Compound  Symmetry  Functional  r2SCAN gap with SOC [eV]
potassium hexafluoroniobate  P42/mcm  r2SCAN + spin-orbit coupling  6.09
C7H7LiO4  P21/c  r2SCAN + spin-orbit coupling  3.47
CuInHfTe2S  Cmcm  r2SCAN + spin-orbit coupling  0.18
CsNaSnBr6  P312  r2SCAN + spin-orbit coupling  2.43